Computed values

When Mg₂BaPAs in P4mm is calculated with PET-OMat-S+D3(BJ) (machine-learned potential), the average volume per atom is 28 Å³ per atom.
We ran rev-vdW-DF2 on Sn₂Ge₂Se₃Te in Pm and found that its average electron effective mass is 0.29 m_e.
We ran r²SCAN on NiCoSi₂ in Pmn2₁ and found that its density of electronic states g(E) within roughly 0.2 eV on either side of the Fermi level is 0.332 states/eV per atom.
We ran MACE-MPA-0 (machine-learned potential) on Al₂GaInO₆ in R3 (uniaxially strained by +3% along [11̄00]) and found that its average volume per atom is 10 Å³ per atom.